Computed values

An ultrathin sheet of 14H polytype of PbI$_2$ (2 ML) was studied in HSE06, where its ionization energy equals 6.83 eV.

the F6 Hg1 Pb2 (100) surface in Immm (d$_{slab}$ = 8.2 Å) was studied in HISS+SOC, where its ionization energy equals 7.83 eV.

Within r2SCAN+D4, the Ag2 Ca1 Se2 (11$\bar{2}$0) surface in P$\bar{3}$m1 (d$_{slab}$ = 8.6 Å) is found to have an ionization energy of 4.86 eV.

Within HSE06, a slab model of the (101) surface of La3 N6 Ti2 (approximately 8 Å thick, indexed in the ordered unit cell, with V on the outermost Ti sites) is found to have an ionization energy of 4.57 eV.

Within r2SCAN+rVV10, a sheet of CoCrS2Br2 in P21/m (2 layers) is found to have an ionization energy of 6.25 eV.

the Ba2 Bi2 O2 Te3 (010) surface in C2/m (d$_{slab}$ = 8.7 Å) was studied in r2SCAN+D3(BJ), where its ionization energy equals 4.35 eV.

the In1 Li1 S2 (100) surface in Pna2$_1$ (d$_{slab}$ = 6.9 Å) was studied in r2SCAN, where its ionization energy equals 6.19 eV.

The (100) surface of CsCuSe in Cmcm (5.4 Å film) was studied in mBEEF, where its ionization energy equals 2.31 eV.

Within HSE06, the (010) surface of In4NP2As in Cm (10.1 Å film) is found to have an ionization energy of 5.47 eV.

Within vdW-DF3-opt1, an ultrathin sheet of C1 F2 Sc2 in R$\bar{3}$m (3 ML) is found to have an ionization energy of 5.27 eV.

Within SG4, a slab model of the (11$\bar{2}$0) surface of Fr1 Lu1 S2 (approximately 8 Å thick, indexed in the ordered unit cell, with K on the outermost Fr sites) is found to have an ionization energy of 4.39 eV.

Within PBEsol, the At2 Bi3 Li1 O4 (110) surface in Amm2 (d$_{slab}$ = 5.9 Å) (remark: doubtful: the cell isn't fully relaxed) is found to have an ionization energy of 4.55 eV.

Within PBEsol, the Ag1 Ba1 Bi1 (11$\bar{2}$0) surface in P6$_3$/mmc (d$_{slab}$ = 9.8 Å) is found to have an ionization energy of 3.54 eV.

An ultrathin sheet of In1 Sn1 Te1 in R$\bar{3}$m (2 ML) was studied in r2SCAN+rVV10, where its ionization energy equals 4.91 eV.

The (001) surface of HgSe in Pmmn (6.4 Å film) was studied in r2SCAN, where its ionization energy equals 5.02 eV. Measurements on HgSe (F-43m) find an ionisation energy of 5.8 eV (photoelectric threshold).

The (010) surface of In2Al2PSb3 in Cm (10.9 Å film) was studied in PBEsol, where its ionization energy equals 4.90 eV.